Calculated properties

formula & symmetry & case & theory & remark & ΔE$_{sub}$ [eV] \\
\hline
CdZnSiO4 & Cm & Sb substituting for Zn (3-fold site), 1 in 4 & r²SCAN+D3(BJ)-ATM & - & 2.06 \\
L12 TiIr$_3$ & - & Ag at the Ti position (Ag$_{Ti}$), 1 in 8 & r2SCAN & - & 5.20 \\
SnO$_2$ & - & Sb at the Sn position (Sb$_{Sn}$) in a sheet, 1 in 12 & r²SCAN+D3(BJ) & doubtful: it includes the strain energy of another functional's geometry & 1.92 \\
CaMgP & I4/mmm, no. 139 & In at the Mg position (In$_{Mg}$), 1 in 10 & HSE06 & doubtful: it includes the strain energy of another functional's geometry & 0.86 \\